First-principles data

rhombohedral Hf2IrCo3 (R-3m); PET-OMat-S (machine-learned potential); volume: 14 Å³/atom